Computed values

[r2SCAN+rVV10] polar orthorhombic Hf0.5Zr0.5O2 (space group 29) with cation-site Ca at 6.25% and compensating O vacancies on 3.12% of the O sublattice, (111) film at 0% biaxial strain, one quasi-random Hf15Zr15Ca2O62 cell, uniform polarization reversal through the tetragonal structure (remark: the tetragonal structure is distorted): mean anion–cation relative displacement = 0.483 Å, Z* of an anion averaged over its travel = -1.97 e
[DD-r2SCAN] 4H-SiC (P63mc), Si on C's site next to interstitial F, on the quasi-cubic site of C, net spin 1 μB at charge +2 and 0 μB at charge +1, in a metastable form at charge +1 (remark: one charge is never the lowest (negative U); such values missed their lab check): emission FWHM at 0 K for electron capture in charge state +2 = 0.50 eV
[r²SCAN] amorphous In-Ga oxide (In:Ga = 1:2), Ga atom (with a share of the trapped electrons; neighbours O at 1.87, 1.92 and 1.95 Å; nearest metal Ga at 2.49 Å; 3.81 Å from the defect) at interstitial H (charge -1; as a hydroxyl; nearest metals Ga at 2.4 Å, In at 2.6 Å, Ga at 2.7 Å, Ga at 2.8 Å and Ga at 3.1 Å) (remark: not checked against measurements; a learned potential made the glass; metals trap two of the electrons, and in HSE06 such forms are almost never as stable as charge +1; includes a lasting rearrangement of the glass; without the cell's charged background, about 0.2 eV higher per unit of positive charge; with the core hole its sign may differ): ΔE_B(Ga 1s, initial state) with respect to the pristine-film Ga average = -0.01 eV, initial-state gallium 1s core-electron binding energy minus that of the same atom without the defect = -0.20 eV
[transition-state theory with Eckart tunneling on r2SCAN-D4//ωB97X-D3(BJ)] the gas-phase protolysis BBr2NH2 + NH3 → BBr(NH2)2 + HBr (remark: the same calculation in ωB97M-V missed its lab check on rates): log10 k_HPL at 100 °C (k in cm³/molecule/s) = -14.4, log10 k_HPL at 200 °C (k in cm³/molecule/s) = -14.2, log10 k_HPL at 300 °C (k in cm³/molecule/s) = -14.0, log10 k_HPL at 400 °C (k in cm³/molecule/s) = -13.8
[HSE06 on r2SCAN geometries] amorphous phase of In-Ga-Zn-O with 2:3:1 cation stoichiometry, H atom (neighbours In at 1.85 Å (which has 4 O), In at 1.91 Å (4 O); nearest O at 2.48 and 2.73 Å; H at 2.15 Å) at an O vacancy holding two H (charge 0; as two H on metals; the missing O was bonded to 1 In and 2 Ga; nearest metals Ga at 2.0 Å, In at 2.1 Å, Ga at 2.5 Å, In at 3.0 Å and Ga at 3.4 Å) (remark: such values missed their lab check, which had only other elements; a learned potential made the glass): nuclear quadrupole coupling constant C_Q of ²H = 0.050 MHz, EFG tensor asymmetry = 0.60
[r2SCAN+rVV10] fluorinated β-phase Ga2O3(010) with 11.6 F per square nanometre, ligand transfer F* + TiCl4 → Cl* + TiFCl3, which hands Cl to a top Ga atom (originally bonded to 3 F and 2 O; already with 2 Cl in place of as many F), 1.37 nm² cell (remark: the ligand ends on another atom; the surface is metastable, as it has a lower form): zero-point vibrational energy correction to the overall reaction energy, separated reactants to separated products = 0.00 eV
[rev-vdW-DF2//r2SCAN+rVV10] SrO-terminated tetragonal SrTiO3(001), hydroxylated with 3.3 two-Sr-bridging OH and 3.3 lattice OH per nm², with HBr adsorbed, coverage 0.83 per nm², reacted: split into Br (on Sr) and H (on O), 1 Br-H bond opened (remark: not checked against measurements; the real surface's reconstruction is left out; the surface is metastable, as it has a lower form; other products may be lower): adsorption energy with surface reaction, referenced to the gas-phase molecule (exothermic negative) = -2.05 eV
[r²SCAN] a Si vacancy near the interface of SiO2 on 4H-SiC(11-20), 6.8 Å into the 4H-SiC from interface 1, at a site bonded to 4 C (remark: one site in one model; one charge is only metastable; the same calculation in HSE06 missed its lab check): position of the -3/-4 charge transition level relative to the valence-band maximum of 4H-SiC = 2.94 eV
[r2SCAN+rVV10] In4AsP3 (P-43m), I on P's site, an ordered alloy: Bader charge of the I atom in charge state +2 = -0.47 e
[r2SCAN+rVV10] α-cristobalite SiO2(101) with 4.9 single silanols per nm², band of the O-H stretch of OH bonded to Si (one mode per cell) at the reacting site after the step O-H* + MoCl5 → O-MoCl4* + HCl, 1.6 nm² cell (remark: such values missed their lab check in r2SCAN+rVV10; the product may have lower forms): harmonic frequency = 3815 cm^-1, fundamental frequency in the Morse oscillator model = 3629 cm^-1, harmonic wavenumber after deuteration (H → D) = 2778 cm^-1
[TASK] Al on Ga's site near the interface of amorphous SiO2 on β-Ga2O3(-201), 2.5 Å into the β-Ga2O3 from interface 1 (remark: one site in one model; a metastable level in HSE06; includes a wider rearrangement of the stack; involves a charge at which the stack's own anions bond to each other; the same calculation in HSE06 missed its lab check): (+2/+1) trap energy level above the β-Ga2O3 valence band (E_T − E_V) = 0.01 eV
[r2SCAN-D4//ωB97X-D3(BJ)] gas-phase dissociative ionization e⁻ + As(NMe2)2 → As(NMe2) + NMe2⁺ (rearranged) + 2 e⁻ (remark: not checked against measurements; a ground state's spin is unsure): thermochemical reaction threshold ΔE(0 K) = 8.16 eV
[transition-state theory with Eckart tunneling on ωB97M-V//ωB97X-D3(BJ)] gas-phase protolysis Pt(acac)2 + CH3CH(CH3)OH → Pt(CH3CH(CH3)O)(acac) + Hacac, Hacac: acetylacetone (enol), acac: acetylacetonate (remark: this method missed its lab check on rates): log10 k_HPL at 100 °C (k in cm³/molecule/s) = -30.5, log10 k_HPL at 200 °C (k in cm³/molecule/s) = -26.1, log10 k_HPL at 300 °C (k in cm³/molecule/s) = -24.0, log10 k_HPL at 400 °C (k in cm³/molecule/s) = -22.7
[r2SCAN-D4/SMD//B3LYP-D4] Si-O scission by HF(aq) in SiF3-OGa(OH)2(H2O) (Ga silicate cluster), 3 further explicit waters, etchant at 1 mol/L, an alternative to the lowest path found, associative path (remark: this method missed its lab check; the metal has fewer neighbors than in many solids, so may react far more easily than its film; the metal may hold too few waters; forms with a further bridge, which can be much lower, were left out): Gibbs free energy barrier at 25 °C (largest rise from the reactants or any preceding minimum) = 38.3 kJ mol⁻¹
[HSE06 on r2SCAN geometries] amorphous phase of In-Ga-Zn-O with 3:2:1 cation stoichiometry, Zn atom (bonded to 4 O; 3.98 Å from the defect) at an O vacancy (charge +2; the missing O was bonded to 1 In and 2 Ga; nearest metals In at 2.3 Å, Ga at 2.3 Å, Ga at 2.4 Å, In at 2.9 Å and In at 3.4 Å) (remark: such values missed their lab check; a learned potential made the glass; includes a lasting rearrangement of the glass): ⁶⁷Zn NMR quadrupolar coupling parameter C_Q = 26.5 MHz
[r²SCAN] orthorhombic HfO2 (Pca21), N_O defect, charge +2, at a 3-fold site of O, C1 symmetry, atom: the defect's N, with 1 O and 2 Hf as neighbours: on-site IFC along the stiffest principal axis (rest of the lattice fixed) = 29.8 eV/Å², self-force constant along the middle principal axis with the rest of the lattice frozen = 22.8 eV/Å², smallest eigenvalue of the on-site force-constant matrix with all other atoms held fixed = 6.06 eV/Å²